First-principles data

r²SCAN predicts that the orthorhombic ordered Cd0.25Zn0.75O(210) surface (Pmn21, No. 31) has a surface energy γ of 1.02 J/m^2. r²SCAN gives orthorhombic B1 Cd1 In1 O4 (Pnma, No. 62) a net magnetization of 0.00 μ_B/atom. r²SCAN predicts that cubic Ge3 Sc4 (I-43d, No. 220) has a shear modulus G of 55 GPa and a Young's modulus of elasticity of 137 GPa. GGA-PBEsol gives monoclinic Si13 Ta20 (C2/c, No. 15) a density ρ of 12.89 g/cm^3, a signed distance to the hull of all other phases (positive above) of 33 meV per atom and a density of states at the Fermi energy of 0.42 per eV per atom. r²SCAN predicts that BaIr2P2 (P3221) has a shear modulus G of 58 GPa and a Young's modulus of elasticity of 151 GPa. r²SCAN predicts that tetragonal Fe1 Mo1 P1 (P4/nmm, No. 129) has a net magnetization of 0.03 μ_B/atom. r²SCAN gives monoclinic Lu1 S8 V6 (P2/m, No. 10) a bulk modulus K of 81 GPa. r²SCAN predicts that trigonal Cr1 Ir4 Rh2 (P-31m, No. 162) has a net magnetization of 0.00 μ_B/atom. HSE06 gives monoclinic ordered In0.25Ga0.75Te (Pm, No. 6) a calculated band gap Eg of 1.60 eV. r²SCAN predicts that orthorhombic Mo1 S3 Se1 W1 (Pnma, No. 62) has a net magnetization of 0.00 μ_B/atom. r²SCAN predicts that Li2PdGeO4 (Pnnm) has a formation energy of -1.53 eV/atom. In the lab, Lu2SiO5 (C2/c) shows a density of 7.4 g/cm³ (298 K, Ce-activated). r²SCAN+rVV10 predicts that X2-lutetium orthosilicate (C2/c, No. 15) has a density ρ of 7.53 g/cm^3, a signed distance to the hull of all other phases (positive above) of -11 meV per atom and a cohesive energy Ec of 7.20 eV/atom. DD-r²SCANH with spin-orbit coupling gives tetragonal N2 O2 Re1 Si1 Zn1 (P-4m2, No. 115) a calculated band gap Eg of 3.08 eV. r²SCAN gives monoclinic Al1 Bi1 Mg2 Mo6 O24 (Pc, No. 7) a bulk modulus K of 24 GPa. HSE06 predicts that orthorhombic ordered BeSe0.75S0.25 (Pmn21, No. 31) has an average volume per atom of 16.3 Å^3/atom. r²SCAN predicts that cubic Ir1 Nb1 Si1 (F-43m, No. 216) has a bulk modulus K of 217 GPa. r²SCAN predicts that NaLi3F4 (Pm-3m) has a shear modulus G of 49 GPa and a Young's modulus of elasticity of 118 GPa. r²SCAN+rVV10 predicts that hexagonal Ba1 K2 (P63/mmc, No. 194) has a density ρ of 1.67 g/cm^3, a cohesive energy Ec of 1.31 eV/atom and a density of states at the Fermi energy of 0.756 per eV per atom. r²SCAN predicts that the (110) surface of Li3Rh4AgCd4Sn4 (P-43m) has a non-dissociative H2 adsorption energy with the r2SCAN functional of -0.33 eV. r²SCAN+rVV10 gives the (201) surface of Sn2GeO6 (P42/mnm) a surface energy γ of 1.68 J/m^2. r²SCAN+rVV10 gives monoclinic Ca1 Ga1 Ge1 O6 Y1 (Pc, No. 7) a density ρ of 5.75 g/cm^3, a signed distance to the hull of all other phases (positive above) of 42 meV per atom and a cohesive energy Ec of 5.90 eV/atom. r²SCAN predicts that the trigonal Au11 Bi6 Re1 Sb12 Te6(20-21) surface (P-3, No. 147) has a surface energy γ of 0.45 J/m^2. r²SCAN+rVV10 predicts that tetragonal Ca1 K2 Se4 Sn1 (I-42m, No. 121) has an average volume per atom of 28.7 Å^3/atom. r²SCAN gives orthorhombic Co1 Sb2 Sc3 (Pnma, No. 62) (remark: another defect is cheaper) a lowest formation energy of an AB + BA antisite defect pair of 2.82 eV.